Simulation summary

[harmonic transition-state theory on optB88-vdW//rev-vdW-DF2] the reaction NH* → H* + N* on Rh(111) precovered with 13.9 F per nm², 1.01 nm² cell (remark: the same calculation in rev-vdW-DF2 missed its lab check on clean surfaces' barriers): log10 of the forward rate constant in s⁻¹ (200 °C) = -6.9, log10 of the forward rate constant in s⁻¹ (300 °C) = -3.3, log10 of the forward rate constant in s⁻¹ (400 °C) = -0.8
[DD-RSH-CAM] ordered Ge0.25Si0.75 (space group P-4m2, #115), Mg_{Ge} center, atomically ordered alloy (remark: this method missed its lab check): highest stable charge = 0.00 e
[HSE06 on r²SCAN geometries] a-InGaZnO (In:Ga:Zn = 10:1:1), O atom (bonded to 2 In and 1 Ga; 2.36 Å from the defect) at an O vacancy holding one H (charge +1; as H on metal; the missing O was bonded to 2 In, 1 Ga and 1 Zn; nearest metals In at 2.1 Å, Zn at 2.2 Å, In at 2.2 Å, Ga at 2.4 Å and In at 3.6 Å) (remark: such values missed their lab check; a learned potential made the glass): quadrupole coupling C_Q of ¹⁷O = 4.56 MHz
[HSE06 on r²SCAN geometries] a-InGaZnO (In:Ga:Zn = 4:2:3), O atom (bonded to 1 In, 1 Ga and 1 Zn at 1.81 to 2.01 Å), no defects, quench #1 (remark: such values missed their lab check; a learned potential made the glass): quadrupole coupling C_Q of ¹⁷O = 5.92 MHz
[r²SCAN+rVV10] amorphous SiBCN with 8% H (modelled as Si28B24N54C8H10), reaction B-C + H2 → B-H + H-C of one molecule with one B-C bond, at one 1.57 Å bond picked as typical, with the attacked B bonded to 2 N and 1 C, and the leaving C to 2 B and 2 Si at angles of 108°, 113° and 114° to the bond, at the transition state (remark: the glass is a bond-switching model; other bonds change too): Bader charge of the attacked B = 2.11 e, Bader charge of the leaving C = -2.31 e, Bader charge of the molecule's attacking H = -0.39 e, Bader charge of the transferred H = 0.01 e
[RPBE//rev-vdW-DF2] adsorbed WO2F2 on Si-terminated tetragonal WSi2(112) (remark: the same calculation in rev-vdW-DF2 missed its lab check on binding energies): harmonic free energy of adsorption at 10 Pa (200 °C) = -0.38 eV, harmonic free energy of adsorption at 10 Pa (300 °C) = -0.09 eV, harmonic free energy of adsorption at 10 Pa (400 °C) = 0.19 eV
[ωB97M-V/SMD//B3LYP-D4] OH⁻-mediated Ge–Si bond scission in the SiGe model cluster Ge(OH)3-SiH3 in water, 3 additional explicit water molecules, 1 M etchant, associative mechanism (remark: this method missed its lab check; ωB97M-V's barriers for Ge and SiGe are far above those from measured etch rates): Gibbs energy barrier at 25 °C (largest rise from the reactants or any minimum reached first) = 80.9 kJ/mol, log10 of the Eyring rate per bond in s⁻¹ (25 °C, 1 mol/L of etchant) = -1.4, log10 of the second-order Eyring rate constant per bond in L mol⁻¹ s⁻¹ (25 °C, dilute limit) = -1.4
[r²SCAN with half a core hole] amorphous-phase InGaZnO4, O atom (neighbours Zn at 1.87 Å (which has 4 O), Zn at 1.97 Å (5 O), In at 2.04 Å (6 O)), sample 7, generated by quenching, no defect introduced, smeared by 1 eV, energy axis anchored to the peak position measured for ZnO (remark: such values missed their lab check; a learned potential made the glass): onset of the O K-edge absorption (where the cross-section reaches 0.25 Mb) = 531.42 eV, centroid of the O K-edge absorption (over 528 to 548 eV) = 538.69 eV, peak energy of the O K-edge absorption (1st of 4 peaks) = 533.1 eV, peak energy of the O K-edge absorption (2nd of 4 peaks) = 535.8 eV, peak energy of the O K-edge absorption (3rd of 4 peaks) = 537.6 eV, peak energy of the O K-edge absorption (4th of 4 peaks) = 543.2 eV
[r²SCAN+rVV10] HfO2:In,Ta (12.5 and 12.5 cat%, respectively) in the monoclinic P21/c phase, zero pressure, one Hf24In4Ta4O64 SQS: mean Born effective charge of In = 3.62 e, mean Born effective charge of Hf = 5.17 e, mean Born effective charge of Ta = 6.18 e, mean Born effective charge of O = -2.55 e
[PBE0-D3(BJ)] gaseous InH2(tBu): In-H distance (centre to ligand) = 1.736 Å, In-C distance (centre to ligand) = 2.194 Å, intrinsic atomic orbital charge on the central In = 0.63 e, Bader charge on the central In = 1.12 e
[DFT-r2SCAN] amorphous gallium zinc oxide with an atomic Ga:Zn ratio of 1:5, Zn atom (bonded to 4 O; 3.53 Å from the defect) at an O vacancy holding two H (charge 0; as two H on metals; the missing O was bonded to 2 Ga and 1 Zn; nearest metals Ga at 1.7 Å, Zn at 1.9 Å, Ga at 2.9 Å, Zn at 3.4 Å and Zn at 3.6 Å) (remark: such values missed their lab check; a learned potential made the glass; includes a lasting rearrangement of the glass): quadrupole coupling C_Q of ⁶⁷Zn = -29.2 MHz, field-gradient asymmetry η = 0.51
[harmonic transition-state theory on optB88-vdW//rev-vdW-DF2] reaction Ir(Me-amd)(CO)2* → Ir(CH3NC(CH2)NCH3)(CO)2* + H* on Si-terminated IrSi(011) (axes b < a < c), Me-amd: N,N'-dimethylacetamidinate (remark: the same calculation in rev-vdW-DF2 missed its lab check on barriers): log10 of the forward rate constant in s⁻¹ (200 °C) = 1.1, log10 of the forward rate constant in s⁻¹ (300 °C) = 2.9, log10 of the forward rate constant in s⁻¹ (400 °C) = 4.3, log10 of the backward rate constant in s⁻¹ (300 °C, per site at unit coverages) = 4.2, log10 of the reaction probability per collision from the gas (300 °C) = 0.0
[harmonic transition-state theory on RPBE//rev-vdW-DF2] Ni(CH2CCH2)* → Ni* + CH2CCH2* step on silicon-terminated NiSi2(111) (remark: the saddle has no imaginary mode on a rigid slab): log10 of the forward rate constant in s⁻¹ (200 °C) = 11.4, log10 of the forward rate constant in s⁻¹ (300 °C) = 11.6, log10 of the forward rate constant in s⁻¹ (400 °C) = 11.8, log10 of the backward rate constant in s⁻¹ (300 °C, per site at unit coverages) = 9.5
[r²SCAN+rVV10] initially bare RuAl(110), after adsorbing 12.0 Br per nm², 1.00 nm² cell (remark: a rebuilt layer, which a real surface needn't reach; r2SCAN+rVV10's magnetism here may be an artefact): mean Bader charge before the modification (lifted surface Al bonded to 4 Br of the added atoms) = 1.72 e, mean Bader charge after the modification (lifted surface Al bonded to 4 Br of the added atoms) = 2.37 e
[PBEsol ΔSCF on r²SCAN+rVV10 geometries] TiSi2(001) (Strukturbericht C54, clean surface), O atom (bonded to 2 Si and Ti of the surface) of reacted NO (split into N (on Si and Ti) and O (on Si and Ti)), areal coverage of 0.64 per square nanometer (remark: not checked against measurements; the thin slab distorts; the surface is metastable, as it has a lower form; other products may be lower): core-level O 1s binding-energy shift (relative to O bonded to 2 H in gaseous H2O, after adding the adsorbate-free surface's work function) = -4.48 eV
[B2GP-PLYP-D3(BJ)//ωB97X-D3(BJ)] gas-phase dissociative ionization e⁻ + GeCl(NMe2)2 → Ge(NMe2)2 + Cl⁺ + 2 e⁻ (remark: not checked against measurements): thermochemical threshold energy at 0 K = 15.08 eV
[DFT-HSE06] Zn-doped polar orthorhombic HfO2 (Pca2₁) with Zn on 9.38% of cation sites and charge-compensating vacancies on 4.69% of O sites, mechanically free, single Hf29Zn3O61 SQS, monodomain, long axis as 1, polarization as 3, sign of P taken from the fluorite reference (remark: not checked against measurements): elastic constant C11 = 327 GPa, elastic constant C22 = 374 GPa, elastic constant C33 = 376 GPa, elastic constant C23 = 124 GPa, elastic constant C13 = 102 GPa, elastic constant C12 = 129 GPa
[PBEsol on HSE06 geometries] zinc-blende SiGe (space group F-43m), B on Si's site next to a vacancy of Si, an ordered alloy, charge -1, spin 1, about Cs symmetry, nucleus: Si with 4 Ge at 2.40 to 2.43 Å, 5.74 Å from the atom with the most spin, mean of 2 alike (remark: the isotropic part lacks core polarization): isotropic ²⁹Si hyperfine coupling a = -11.1 MHz, axial ²⁹Si hyperfine coupling b (A∥ = a + 2b) = -2.87 MHz
[r²SCAN+rVV10] slab model of the tetragonal ZrO2 (101) surface (P42/nmc, free-standing, 5 cation layers), Miller indices refer to a 3.6 × 3.6 × 5.2 Å cell, 4 O per 45 Å² cell on each surface replaced by 2 F each (remark: not checked against measurements; it may have no barrier to the lower form; only metastable): effective coordination number in cation layer 1 (counted from the surface, mean of both faces) = 6.8, effective coordination number in cation layer 2 (counted from the surface, mean of both faces) = 5.9, effective coordination number in cation layer 3 (counted from the surface, mean of both faces) = 6.3
[DFT-HSE06] β-Si3N4 (space group P63/m), C on Si's site next to interstitial H, net spin 1 μB at charge 0 and 0 μB at charge -1, in a metastable form at charge 0 (remark: it has rearranged away from the named sites; one charge is never the lowest (negative U)): transition level above valence band (0/-1) = 1.75 eV, transition level below conduction band (0/-1) = 4.01 eV
[transition-state theory on optB88-vdW//r²SCAN+rVV10] clean TiN (100) facet, reaction HfCp2Cl2 → C10H9Cl2Hf* + H* (by C-H scission, with the H going to the surface's N; HfCp2Cl2 = dichlorobis(cyclopentadienyl)hafnium), surface cell area 1.16 nm², p = 10 Pa (remark: r2SCAN+rVV10 missed its lab check on sticking probabilities; with estimated vibrations): log10 of the rate constant of the reaction from the adsorbed state in s⁻¹ (250 °C) = 4.1
[ωB97M-V/C-PCM//B3LYP-D4] HF2⁻-mediated Si–Ge bond scission in the SiGe model cluster SiH2(GeH3)-GeH3 in water, 3 additional explicit H₂O, etchant at 1 mol L⁻¹, alternative pathway (associative) rather than the lowest found (remark: this method missed its lab check; rough, as a constrained structure stands in for a saddle; ωB97M-V's barriers for Ge and SiGe are far above those from measured etch rates): Gibbs energy barrier at 25 °C (largest rise from the reactants or any minimum reached first) = 91.4 kJ/mol
[r²SCAN+rVV10] layered hexagonal (held flat) GaN with Sc on 50% of the cation sites, clamped to the wurtzite phase's (0001) plane at -2% biaxial strain, one quasi-random Ga24Sc24N48 cell: mean Bader charge of Ga = 1.67 e, mean Bader charge of Sc = 1.86 e, mean Bader charge of N = -1.76 e
[r²SCAN+rVV10] wurtzite-type AlN with calcium substituted on 8.33% and silicon on 8.33% of the cation sites, (0001) film, equibiaxial strain +3%, one SQS realization, cell contents Al40Ca4Si4N48 (remark: not checked against measurements): static permittivity perpendicular to c (at fixed strain) = 9.11, static permittivity along c (at fixed strain) = 10.47